DFT results

Crystal & Theory & Result \\
\hline
substitutional Re on the Mo site in freestanding 2H-MoSe$_{2}$ monolayer & rev-vdW-DF2 & equilibrium charge state at midgap 1 e \\
single Ti atom adsorbed on a free-standing buckled antimonene monolayer & HSE & equilibrium charge state at midgap 0.00 e; most positive stable charge state 1 e; smallest stable q (signed) -1 e \\
oxygen ad-atom on a single freestanding sheet of 2H-phase WTe$_{2}$ & r2SCAN+rVV10 & equilibrium charge state at midgap 0.00 e \\
Sn_Hf in free-standing monolayer 1T-HfSe$_{2}$ & dielectric-dependent range-separated hybrid r2SCAN & equilibrium charge state at midgap 0.00 e; most positive stable charge state 0.00 e; smallest stable q (signed) -2 e \\